## reaction Ni(CH3N(CH3)CH2CHN(CH3)CH3)Cl2* → NiCl2* + CH3N(CH3)CH2CHN(CH3)CH3* on Ni-terminated δ-Ni2Si(100) (axes b < a < c)
harmonic transition-state theory on r2SCAN+rVV10//rev-vdW-DF2 results
remark: the same calculation in rev-vdW-DF2 missed its lab check on barriers
log10 of the forward rate constant in s⁻¹ at 200 °C: 11.0
log10 of the forward rate constant in s⁻¹ at 300 °C: 11.3
log10 of the forward rate constant in s⁻¹ at 400 °C: 11.5
base-10 logarithm of the per-site reverse rate constant in s⁻¹ at 300 °C and unit coverages: 7.3

## cleavage of EtCp from Al(N(CH₃)₂)2(EtCp)*, giving adsorbed Al(N(CH₃)₂)2* and EtCp*, on Al/Ir-terminated IrAl(110)
harmonic transition-state theory on RPBE//rev-vdW-DF2 results
remark: an adsorbate's ring lies on the surface, and has nearly left its metal
log10 of the forward rate constant in s⁻¹ at 200 °C: 7.7
log10 of the forward rate constant in s⁻¹ at 300 °C: 8.8
log10 of the forward rate constant in s⁻¹ at 400 °C: 9.5

## reaction Ir(hfac)(CO)2* → Ir(CF3C(O)CC(CF3)O)(CO)2* + H* on Ir(111) precovered with 1.2 hfac per nm², 1.61 nm² cell, hfac: hexafluoroacetylacetonate
harmonic transition-state theory on RPBE//rev-vdW-DF2 results
remark: may be too fast, as any rise to the separated fragments isn't counted
log10 of the forward rate constant in s⁻¹ at 200 °C: -3.4
log10 of the forward rate constant in s⁻¹ at 300 °C: -0.6
log10 of the forward rate constant in s⁻¹ at 400 °C: 1.4
log10 γ (reaction probability per gas-phase collision with the surface, no blocking by the layer, 300 °C): -15.9

## the reaction Ti(N(CH3)2)Cl2* → Ti(N(CH3)2)Cl* + Cl* on Si/Ti-terminated C54-TiSi2(131) (axes a < b < c)
harmonic transition-state theory on RPBE//rev-vdW-DF2 results
log10 of the forward rate constant in s⁻¹ at 200 °C: 4.7
log10 of the forward rate constant in s⁻¹ at 300 °C: 6.2
log10 of the forward rate constant in s⁻¹ at 400 °C: 7.2
base-10 logarithm of the per-site reverse rate constant in s⁻¹ at 300 °C and unit coverages: 4.9

## reaction chd* → cyclo[CH2CHCHCHCHCH]* + H* on Ru(0001) precovered with 2.9 tmm per nm², 1.02 nm² cell, chd: 1,3-cyclohexadiene, tmm: trimethylenemethane
harmonic transition-state theory on optB88-vdW//rev-vdW-DF2 results
remark: the same calculation in rev-vdW-DF2 missed its lab check on clean surfaces' barriers; may be too fast, as any rise to the separated fragments isn't counted
log10 of the forward rate constant in s⁻¹ at 200 °C: -4.3
log10 of the forward rate constant in s⁻¹ at 300 °C: -1.9
log10 of the forward rate constant in s⁻¹ at 400 °C: -0.2
log10 γ (reaction probability per gas-phase collision with the surface, no blocking by the layer, 300 °C): -13.4

## reaction Zr(CH₃O)(CH₃)* → Zr(CH₃O)* + CH₃* on Al-terminated D0₂₃-ZrAl₃(110)
harmonic transition-state theory on r2SCAN+rVV10//rev-vdW-DF2 results
remark: the same calculation in rev-vdW-DF2 missed its lab check on barriers; the saddle has no imaginary mode on a rigid slab
log10 of the forward rate constant in s⁻¹ at 200 °C: 3.5
log10 of the forward rate constant in s⁻¹ at 300 °C: 5.2
log10 of the forward rate constant in s⁻¹ at 400 °C: 6.4
base-10 logarithm of the per-site reverse rate constant in s⁻¹ at 300 °C and unit coverages: 7.6

## reaction RhO(MeCp)* → Rh(MeCp)* + O* on Rh(100)
harmonic transition-state theory on optB88-vdW//rev-vdW-DF2 results
remark: the same calculation in rev-vdW-DF2 missed its lab check on barriers; a bond is so stretched that an adsorbate may be little more than its pieces
log10 of the forward rate constant in s⁻¹ at 200 °C: 9.0
log10 of the forward rate constant in s⁻¹ at 300 °C: 9.6
log10 of the forward rate constant in s⁻¹ at 400 °C: 10.0

## SiH₄* + F* → SiH₃* + HF* step on Si-terminated NbSi₂(10-12) bearing a F precoverage of 16.3 atoms per nm², supercell area of 1.53 nm²
harmonic transition-state theory on rev-vdW-DF2 results
remark: this method missed its lab check on clean surfaces' barriers; the surface itself rearranges; it may split as it lands; the layer rearranges into a higher form than its reference, and a lower one may exist; the layer has a lower arrangement that the search missed; may include a further rebuilding of the surface; only an estimate, as no saddle converged
log₁₀(k1/s⁻¹), forward step, per site with θ = 1 for each adsorbed reactant, T = 200 °C: -16.1
log₁₀(k1/s⁻¹), forward step, per site with θ = 1 for each adsorbed reactant, T = 300 °C: -11.0
log₁₀(k1/s⁻¹), forward step, per site with θ = 1 for each adsorbed reactant, T = 400 °C: -7.5

## reaction Hf(MeCp)2* → Hf(cyclo[C(CH2)CHCHCHCH])(MeCp)* + H* on Hf/N-terminated HfN(100)
harmonic transition-state theory on r2SCAN+rVV10//rev-vdW-DF2 results
remark: the same calculation in rev-vdW-DF2 missed its lab check on barriers; the barrier may be too low, as DFT didn't follow the whole path
log10 of the forward rate constant in s⁻¹ at 200 °C: 8.0
log10 of the forward rate constant in s⁻¹ at 300 °C: 8.8
log10 of the forward rate constant in s⁻¹ at 400 °C: 9.4

## reaction Al(acac)Cl2* → Al(acac)Cl* + Cl* on Al-terminated NiAl(100), acac: acetylacetonate
harmonic transition-state theory on r2SCAN+rVV10//rev-vdW-DF2 results
remark: the same calculation in rev-vdW-DF2 missed its lab check on barriers; an adsorbate has partly split
log10 of the forward rate constant in s⁻¹ at 200 °C: 11.5
log10 of the forward rate constant in s⁻¹ at 300 °C: 11.7
log10 of the forward rate constant in s⁻¹ at 400 °C: 11.8

## reaction Ni(dmap)2* → Ni(dmap)* + dmap* on Ni/Si-terminated NiSi(111) precovered with 3.9 I per nm², 1.54 nm² cell, dmap: 1-dimethylamino-2-propoxide
harmonic transition-state theory on r2SCAN+rVV10//rev-vdW-DF2 results
remark: the same calculation in rev-vdW-DF2 missed its lab check on clean surfaces' barriers; may be too fast, as any rise to the separated fragments isn't counted
log10 of the forward rate constant in s⁻¹ at 200 °C: 6.9
log10 of the forward rate constant in s⁻¹ at 300 °C: 7.9
log10 of the forward rate constant in s⁻¹ at 400 °C: 8.7

## dissociation of adsorbed HF into adsorbed F and H on Al-terminated Ni₂Al₃(10-11)
harmonic transition-state theory on rev-vdW-DF2 results
remark: this method missed its lab check on barriers
log10 of the forward rate constant in s⁻¹ at 200 °C: 12.4
log10 of the forward rate constant in s⁻¹ at 300 °C: 12.4
log10 of the forward rate constant in s⁻¹ at 400 °C: 12.4
base-10 logarithm of the per-site reverse rate constant in s⁻¹ at 300 °C and unit coverages: -6.2
log10 of the reactive sticking coefficient at 300 °C: 0.0

## the reaction cyclo[CH(SiI3)CHCHCHCH]* → cyclo[CH(SiI2)CHCHCHCH]* + I* on Si-terminated Mo5Si3(110)
harmonic transition-state theory on rev-vdW-DF2 results
remark: this method missed its lab check on barriers; an earlier saddle may be higher
log10 of the forward rate constant in s⁻¹ at 200 °C: 8.7
log10 of the forward rate constant in s⁻¹ at 300 °C: 9.5
log10 of the forward rate constant in s⁻¹ at 400 °C: 10.1
base-10 logarithm of the per-site reverse rate constant in s⁻¹ at 300 °C and unit coverages: -7.1
log10 of the reactive sticking coefficient at 300 °C: 0.0

## elementary step AlClI* → AlCl* + I* on the Al/Cu-terminated θ-CuAl₂(101) surface
harmonic transition-state theory on optB88-vdW//rev-vdW-DF2 results
remark: the same calculation in rev-vdW-DF2 missed its lab check on barriers
log10 of the forward rate constant in s⁻¹ at 200 °C: 9.6
log10 of the forward rate constant in s⁻¹ at 300 °C: 10.1
log10 of the forward rate constant in s⁻¹ at 400 °C: 10.5
base-10 logarithm of the per-site reverse rate constant in s⁻¹ at 300 °C and unit coverages: 8.9

## reaction MoF₅* → MoF₄* + F* on Si-terminated Mo₃Si(110) precovered with 5.9 CH₃ per nm², supercell area of 1.35 nm²
harmonic transition-state theory on optB88-vdW//rev-vdW-DF2 results
remark: the same calculation in rev-vdW-DF2 missed its lab check on clean surfaces' barriers; the layer rearranges into a higher form than its reference, and a lower one may exist; the surface itself rearranges; may be too fast, as any rise to the separated fragments isn't counted; further bonds break past the saddle
log10 of the forward rate constant in s⁻¹ at 200 °C: 9.3
log10 of the forward rate constant in s⁻¹ at 300 °C: 10.0
log10 of the forward rate constant in s⁻¹ at 400 °C: 10.4

## Ru(CO)₄* → Ru(CO)₃* + CO* on Al-terminated RuAl(100) with 7.4 CO nm⁻² preadsorbed, supercell area of 1.07 nm²
harmonic transition-state theory on rev-vdW-DF2 results
remark: this method missed its lab check on clean surfaces' barriers; an adsorbed state may be short-lived; may be too fast, as any rise to the separated fragments isn't counted
log10 of the forward rate constant in s⁻¹ at 200 °C: 11.5
log10 of the forward rate constant in s⁻¹ at 300 °C: 11.7
log10 of the forward rate constant in s⁻¹ at 400 °C: 11.9

## reaction AlH2(EtCp)* → AlH(EtCp)* + H* on Al/Co-terminated CoAl(110)
harmonic transition-state theory on r2SCAN+rVV10//rev-vdW-DF2 results
remark: the same calculation in rev-vdW-DF2 missed its lab check on barriers; an adsorbate's ring lies on the surface, and has nearly left its metal; the slab's lower magnetic state isn't used
log10 of the forward rate constant in s⁻¹ at 200 °C: 12.8
log10 of the forward rate constant in s⁻¹ at 300 °C: 12.8
log10 of the forward rate constant in s⁻¹ at 400 °C: 12.9
base-10 logarithm of the per-site reverse rate constant in s⁻¹ at 300 °C and unit coverages: 12.4

## surface reaction CH₃CH(CH₃)NH₂_ads → CH₃CH(CH₃)NH_ads + H_ads on CoSi₂(110), Co/Si termination
harmonic transition-state theory on r2SCAN+rVV10//rev-vdW-DF2 results
remark: the same calculation in rev-vdW-DF2 missed its lab check on barriers
log10 of the forward rate constant in s⁻¹ at 200 °C: 6.4
log10 of the forward rate constant in s⁻¹ at 300 °C: 7.6
log10 of the forward rate constant in s⁻¹ at 400 °C: 8.4
base-10 logarithm of the per-site reverse rate constant in s⁻¹ at 300 °C and unit coverages: 1.9
log10 of the reactive sticking coefficient at 300 °C: 0.0

## reaction H2* + Cl* → HCl* + H* on Si-terminated NiSi2(111) precovered with 9.5 Cl per nm², supercell area of 1.15 nm²
harmonic transition-state theory on rev-vdW-DF2 results
remark: this method missed its lab check on clean surfaces' barriers; the surface itself rearranges; the barrier may be too high, as the path starts above the reactants' lowest state; the layer rearranges into a higher form than its reference, and a lower one may exist; DFT didn't follow the whole path
log₁₀(k1/s⁻¹), forward step, per site with θ = 1 for each adsorbed reactant, T = 200 °C: -9.3
log₁₀(k1/s⁻¹), forward step, per site with θ = 1 for each adsorbed reactant, T = 300 °C: -5.9
log₁₀(k1/s⁻¹), forward step, per site with θ = 1 for each adsorbed reactant, T = 400 °C: -3.6
base-10 logarithm of the per-site reverse rate constant in s⁻¹ at 300 °C and unit coverages: -4.6

## fragmentation of surface-bound Si₃H₈ into surface-bound SiH₃SiH₂ and SiH₃ on CoSi(100) with Co/Si termination and a pre-existing Si adlayer of 13.7 atoms nm⁻², supercell area of 1.17 nm²
harmonic transition-state theory on r2SCAN+rVV10//rev-vdW-DF2 results
remark: the same calculation in rev-vdW-DF2 missed its lab check on clean surfaces' barriers; the slab's lower magnetic state isn't used
log10 of the forward rate constant in s⁻¹ at 200 °C: 2.6
log10 of the forward rate constant in s⁻¹ at 300 °C: 4.3
log10 of the forward rate constant in s⁻¹ at 400 °C: 5.5
base-10 logarithm of the per-site reverse rate constant in s⁻¹ at 300 °C and unit coverages: -6.8
log10 of the reactive sticking coefficient at 300 °C: -7.7

## the reaction PH* → H* + P* on Mo/Si-terminated tetragonal MoSi2(110)
harmonic transition-state theory on RPBE//rev-vdW-DF2 results
remark: the saddle is mainly another motion than the bond's breaking
log10 of the forward rate constant in s⁻¹ at 200 °C: 11.1
log10 of the forward rate constant in s⁻¹ at 300 °C: 11.4
log10 of the forward rate constant in s⁻¹ at 400 °C: 11.7
base-10 logarithm of the per-site reverse rate constant in s⁻¹ at 300 °C and unit coverages: 4.9

## SiClF₂* → SiF₂* + Cl* on Si-terminated ZrSi₂(021) (c < a < b)
harmonic transition-state theory on r2SCAN+rVV10//rev-vdW-DF2 results
remark: the same calculation in rev-vdW-DF2 missed its lab check on barriers
log10 of the forward rate constant in s⁻¹ at 200 °C: 5.3
log10 of the forward rate constant in s⁻¹ at 300 °C: 6.5
log10 of the forward rate constant in s⁻¹ at 400 °C: 7.3
base-10 logarithm of the per-site reverse rate constant in s⁻¹ at 300 °C and unit coverages: 1.2

## reaction HfCpCl3* + H* → HfCl3* + CpH* on Si-terminated HfSi(210) (axes b < c < a)
harmonic transition-state theory on r2SCAN+rVV10//rev-vdW-DF2 results
remark: the same calculation in rev-vdW-DF2 missed its lab check on barriers; only an estimate, as no saddle converged
log₁₀(k1/s⁻¹), forward step, per site with θ = 1 for each adsorbed reactant, T = 200 °C: -13.1
log₁₀(k1/s⁻¹), forward step, per site with θ = 1 for each adsorbed reactant, T = 300 °C: -8.6
log₁₀(k1/s⁻¹), forward step, per site with θ = 1 for each adsorbed reactant, T = 400 °C: -5.4
base-10 logarithm of the per-site reverse rate constant in s⁻¹ at 300 °C and unit coverages: -2.9

## Mo(C₆H₆)(CO)₃* → Mo(CO)₃* + C₆H₆* on NH-precovered Mo(110) (9.1 NH/nm²), supercell area of 1.75 nm²
harmonic transition-state theory on optB88-vdW//rev-vdW-DF2 results
remark: the same calculation in rev-vdW-DF2 missed its lab check on clean surfaces' barriers; the layer rearranges into a lower form than its reference; counts from the reactant's rearranged layer; the top may be too high, as its layer is in a higher form than the reactant's; only an estimate, as no saddle converged; may be too fast, as any rise to the separated fragments isn't counted
log10 of the forward rate constant in s⁻¹ at 200 °C: -7.5
log10 of the forward rate constant in s⁻¹ at 300 °C: -3.7
log10 of the forward rate constant in s⁻¹ at 400 °C: -0.9

## reaction Pt(CH2CHCH2)2* → Pt(CH2CHCH2)* + CH2CHCH2* on Si-terminated PtSi(011) (axes b < a < c) precovered with 15.8 Si per nm², supercell area of 1.58 nm²
harmonic transition-state theory on RPBE//rev-vdW-DF2 results
remark: the surface itself rearranges; the barrier may be far too high, as the path may not begin at the reactant's lowest pose; the search may have missed a lower arrangement of the layer; may be too fast, as any rise to the separated fragments isn't counted
log10 of the forward rate constant in s⁻¹ at 200 °C: 3.4
log10 of the forward rate constant in s⁻¹ at 300 °C: 4.9
log10 of the forward rate constant in s⁻¹ at 400 °C: 6.0

## elementary step Ta(CH₃O)₄(NH)* → Ta(CH₃O)₄N* + H* on the N-terminated (10-11) surface of ε-phase TaN
harmonic transition-state theory on RPBE//rev-vdW-DF2 results
log10 of the forward rate constant in s⁻¹ at 200 °C: 4.9
log10 of the forward rate constant in s⁻¹ at 300 °C: 6.4
log10 of the forward rate constant in s⁻¹ at 400 °C: 7.5
base-10 logarithm of the per-site reverse rate constant in s⁻¹ at 300 °C and unit coverages: -5.2

## the reaction Al(CH3)3F* → Al(CH3)3* + F* on Pt(111)
harmonic transition-state theory on RPBE//rev-vdW-DF2 results
remark: a bond is so stretched that an adsorbate may be little more than its pieces
log10 of the forward rate constant in s⁻¹ at 200 °C: -3.6
log10 of the forward rate constant in s⁻¹ at 300 °C: -0.8
log10 of the forward rate constant in s⁻¹ at 400 °C: 1.2

## reaction W(CH3)* → W* + CH3* on Si-terminated tetragonal WSi2(112) precovered with 14.5 Si per nm², supercell area of 1.24 nm²
harmonic transition-state theory on rev-vdW-DF2 results
remark: this method missed its lab check on clean surfaces' barriers; the surface itself rearranges; the search may have missed a lower arrangement of the layer
log10 of the forward rate constant in s⁻¹ at 200 °C: 5.6
log10 of the forward rate constant in s⁻¹ at 300 °C: 6.8
log10 of the forward rate constant in s⁻¹ at 400 °C: 7.6

## the reaction ScCp2Cl* + SiCl3* → ScCp2* + SiCl4* on Sc/Si-terminated ScSi(010) (axes c < a < b)
harmonic transition-state theory on rev-vdW-DF2 results
remark: this method missed its lab check on barriers; the path's real top is probably higher; only an estimate, as no saddle converged; a reactant or product has no intact minimum
log₁₀(k1/s⁻¹), forward step, per site with θ = 1 for each adsorbed reactant, T = 200 °C: -5.2
log₁₀(k1/s⁻¹), forward step, per site with θ = 1 for each adsorbed reactant, T = 300 °C: -2.1
log₁₀(k1/s⁻¹), forward step, per site with θ = 1 for each adsorbed reactant, T = 400 °C: 0.0

## the reaction CH3NH2* → CH3NH* + H* on Al/Cu-terminated η2-CuAl(001) (axes b < c < a)
harmonic transition-state theory on r2SCAN+rVV10//rev-vdW-DF2 results
remark: the same calculation in rev-vdW-DF2 missed its lab check on barriers
log10 of the forward rate constant in s⁻¹ at 200 °C: 2.2
log10 of the forward rate constant in s⁻¹ at 300 °C: 4.1
log10 of the forward rate constant in s⁻¹ at 400 °C: 5.4
base-10 logarithm of the per-site reverse rate constant in s⁻¹ at 300 °C and unit coverages: 2.8
log10 of the reactive sticking coefficient at 300 °C: -0.4